## monoclinic ordered PtIn$_{0.5}$Ga$_{0.5}$ in P2$_1$/m
r2SCAN results
absorption cross section per unit volume of a small sphere in water from 400 to 700 nm: 16 μm²/μm³
absorption cross section per unit volume of a small sphere in water from 700 to 1350 nm: 7.0 μm²/μm³

## monoclinic Y$_4$AuO$_7$ in C2/m
r2SCAN results
absorption cross section per unit volume of a small sphere in water from 400 to 700 nm: 1.6 μm²/μm³
absorption cross section per unit volume of a small sphere in water from 700 to 1350 nm: 12 μm²/μm³

## tetragonal Er$_2$Pd$_2$In in P4/mbm
r2SCAN results
absorption cross section per unit volume of a small sphere in water from 400 to 700 nm: 20 μm²/μm³
absorption cross section per unit volume of a small sphere in water from 700 to 1350 nm: 5.9 μm²/μm³

## Ti2VB4 in Immm
r2SCAN results
absorption cross section per unit volume of a small sphere in water from 400 to 700 nm: 13 μm²/μm³
absorption cross section per unit volume of a small sphere in water from 700 to 1350 nm: 5.0 μm²/μm³

## rhombohedral Mg$_2$Zr$_2$Zn$_{15}$ in R-3m
r2SCAN results
absorption cross section per unit volume of a small sphere in water from 400 to 700 nm: 8.8 μm²/μm³
absorption cross section per unit volume of a small sphere in water from 700 to 1350 nm: 4.0 μm²/μm³

## tetragonal Mg$_6$ZnIn in P4/mmm
r2SCAN results
absorption cross section per unit volume of a small sphere in water from 400 to 700 nm: 6.9 μm²/μm³
absorption cross section per unit volume of a small sphere in water from 700 to 1350 nm: 1.4 μm²/μm³

## tetragonal Ni$_2$CuAl$_3$ in P4/mmm
r2SCAN results
absorption cross section per unit volume of a small sphere in water from 400 to 700 nm: 16 μm²/μm³
absorption cross section per unit volume of a small sphere in water from 700 to 1350 nm: 8.5 μm²/μm³

## monoclinic Sc$_3$AsTe$_2$ in C2/c
r2SCAN results
absorption cross section per unit volume of a small sphere in water from 400 to 700 nm: 11 μm²/μm³
absorption cross section per unit volume of a small sphere in water from 700 to 1350 nm: 15 μm²/μm³